Q: What does DFT (r2SCAN) give for W on Hf's site in HfO2 (Pca21) (net spin 2 μB at charge 0 and 3 μB at charge -1) (remark: such energies were too low in their lab check)?
A: The vertical optical ionization energy, electron to the conduction band, initial charge state -1 is 2.23 eV and the E_em^vert (h⁺ capture, initial q = -1) is 2.71 eV.

Task: estimate the DFT (PBEsol) result for the band of the symmetric Hf-O stretch of O bonded to Hf and two Sn (mixed with the skeletal bend at Sn bonded to six O; one mode per cell) at the reacting site after the step HfCl4 → HfCl3* + Cl* on bare rutile-type SnO2(110) (supercell cross-section 1.3 nm²) (remark: not checked against measurements; the product may have lower forms).
Answer: infrared band strength per cell for out-of-plane polarisation 63 km/mol

Q: What does HSE06-D3(BJ)//r²SCAN+rVV10 give for the reaction Zr(CH3CN)* + CH3CN(g) → Zr(CH3CN)2* at a top Zr atom (originally bonded to 6 F) on (100)-oriented β-ZrF4 surface (1.54 nm^2 surface supercell) (remark: not checked against measurements)?
A: The reaction energy for uptake of the ligand is -0.89 eV.

Task: estimate the DFT (PBEsol) result for hexagonal boron nitride (P63mc) (wurtzite, (10-10)[-12-10] shear, all other stress components relaxed) (remark: the same calculation in r2SCAN missed its lab check).
Answer: ideal shear strength τ_max (first peak of true stress vs. strain) 75.1 GPa

Q: What does r²SCAN+rVV10 give for Hf0.5Zr0.5O2 (polar orthorhombic Pca2₁) doped with Gd on 12.5% of the cation sublattice and charge-balanced by vacancies on 3.12% of O sites (coherent with the (111) plane of the polar phase at +2% biaxial strain, in its own most stable orientation, one SQS supercell (Hf14Zr14Gd4O62)) (remark: not checked against measurements; the polar phase is strongly distorted; the best-oriented polar phase is strongly distorted)?
A: The total energy difference with respect to the Pca2_1 ferroelectric film is 0.0 meV per formula unit.

Task: estimate the PBEsol on r²SCAN+rVV10 geometries result for SrZrO3 (perovskite, 8 f.u.) with Y-for-Sr substitution (×2) and Sr vacancy (×1) (Pm-symmetry configuration, lowest in energy of those found, stress σ = 0, pseudocubic directions with c ≥ b ≥ a) (remark: this method missed its lab check).
Answer: ε_∞ along a 4.61, clamped-ion permittivity along the b axis 4.66 and ε_∞ along c 4.75

Q: What does PBEsol on r²SCAN+rVV10 geometries give for a free-standing (111) film of 6 cation layers cut from monoclinic (P21/c) HfO2 (bare, doped with 2 Gd for Hf and 1 O vacancy per 49 Å² cell, dopants in the second cation layer) (remark: not checked against measurements)?
A: The solution energy E_sol referenced to C-type Gd2O3 and monoclinic HfO2 is 0.115 eV per Gd and the change in vacuum-level offset upon doping (face nearer the dopants minus far face) is -0.75 eV.

Task: estimate the harmonic transition-state theory on RPBE//rev-vdW-DF2 result for the reaction Ta(CH3)3Cl2* → Ta(CH3)3Cl* + Cl* on Al-terminated Al3Ta(110) precovered with 5.0 C2H5 per nm² (cell cross-section 1.4 nm^2) (remark: the barrier may be too high, as the path starts above the reactants' lowest state; the layer rearranges into a higher form than its reference, and a lower one may exist; may be too fast, as any rise to the separated fragments isn't counted).
Answer: log10 of the reactive uptake coefficient at 300 °C, excluding site blocking by the layer -21.1

Q: What does LC-ωPBE-D3(BJ)/SMD//B3LYP-D4 give for the aqueous cleavage of the Ge-O bond of Ge(OGeH3)(OH)2-OGeH3 (a cluster model of GeO2) by H3PO4 (3 further explicit waters, etchant at 1 mol/L, associative path) (remark: this method missed its lab check; in ωB97M-V/SMD it lies below a neighboring minimum, so is no barrier from that side)?
A: The first transition-state free energy with respect to infinitely separated reactants (germanium–oxygen bond formation and hydrogen transfer, 25 °C) is 23.4 kJ/mol.

Q: What does HSE06 on r²SCAN geometries give for an In atom (bonded to 5 O at 2.03 to 2.17 Å) in In2O3 in the amorphous phase (quenched sample no. 5, free of defects) (remark: such values missed their lab check, which had only other elements; a learned potential made the glass)?
A: The ¹¹⁵In quadrupolar coupling constant C_Q is 157 MHz.

Q: What does hybrid DFT (HSE06) give for a germanium substitutional on selenium in orthorhombic antimony selenide (Wyckoff position 4c, coordinated by 3 Sb at an average distance of 2.87 Å)?
A: The Ge–Sb nearest-neighbour bond length for charge -2 is 2.71 angstrom and the magnitude of the Ge displacement from its lattice site for defect charge -2 is 0.23 angstrom.

Q: What does DFT (r2SCAN) give for iridium diffusion by exchange with a vacancy in hexagonal molybdenum phosphide (P-6m2) (substitutional on the Mo site, paired with a Mo vacancy, chemical potentials limited by the elemental phases or spontaneous vacancy formation, competing compounds neglected) (remark: this method missed its lab check; a structure wasn't relaxed in its final electronic state; a saddle isn't fully relaxed; an upper bound; diffusion in real samples may be far faster)?
A: The diffusion activation energy at the equilibrium vacancy concentration under Mo-rich conditions is 5.88 eV and the diffusion activation energy at the equilibrium vacancy concentration under P-rich conditions is 4.47 eV.

Q: What does HSE06 on r²SCAN geometries give for a Ga atom (bonded to 4 O at 1.84 to 1.92 Å) in amorphous Ga-Zn oxide (Ga:Zn = 1:2) (defect-free, quenched sample 3) (remark: such values missed their lab check; a learned potential made the glass)?
A: The C_Q(⁷¹Ga) is 13.5 MHz.

Task: estimate the ωB97M-V//ωB97X-D3(BJ) result for the gas-phase ion-pair formation e⁻ + PdCp2 → PdCp⁺ + Cp⁻ + e⁻ (remark: not checked against measurements; a ground state's spin is unsure).
Answer: E_th (thermochemical, 0 K) 7.51 eV

Q: What does optB86b-vdW on r²SCAN geometries give for Mn on Ti's site in Ti2AlN (P63/mmc) (remark: not checked against measurements)?
A: The heat of solution of manganese (references: bulk Mn and bulk Ti) is 1.98 eV.

Task: estimate the HSE06 on r²SCAN geometries result for a Ga atom (bonded to 4 O; 3.74 Å from the defect) at an O vacancy holding one H (charge -1; as H on metal; the missing O was bonded to 1 Ga and 2 Zn; nearest metals Zn at 1.6 Å, Ga at 1.6 Å, Zn at 2.6 Å, Zn at 2.7 Å and Zn at 3.4 Å) in amorphous In-Ga-Zn oxide (In:Ga:Zn = 2:1:1) (remark: such values missed their lab check; a learned potential made the glass; it may ionize in a larger cell; metals trap two of the electrons, and in HSE06 such forms are almost never as stable as charge +1).
Answer: C_Q(⁷¹Ga) -9.6 MHz